First-principles data

r2SCAN+rVV10 gives SiMe3Cl adsorbed on amorphous InGaZnO4 with 6.9 OH per nm² (coverage 0.86 per nm², reacted: split into SiC3H9 (on O) and Cl (on In), 1 Si-Cl bond opened) (remark: not checked against measurements; one small patch, and a learned potential made the glass; the surface is metastable, as it has a lower form; other products may be lower) an energy change on reactive adsorption of the gas-phase molecule (negative if exothermic) of -1.83 eV.